First-principles data

Q: What does RPBE//rev-vdW-DF2 give for Pt–PF<sub>3</sub> bond cleavage in adsorbed Pt(PF<sub>3</sub>), giving Pt* + PF<sub>3</sub>*, on Pt(111) (remark: this method puts whole depositions too far uphill)?
A: The ΔE<sub>rxn</sub> (species adsorbed separately) is 0.52 eV.

Q: What does r2SCAN+rVV10 on rescaled rev-vdW-DF2 geometries give for outward diffusion of Cl at the Mo(111) surface (1.9 Cl atoms/nm², from its most stable site 2.15 to 4.3 Å deep to that on the surface) (remark: not checked against measurements; the saddle leads to a state with a displaced host atom; not the effective barrier, as the route passes a lower minimum that would trap the atom)?
A: The saddle-point energy relative to the initial site, ZPE not included is 0.41 eV.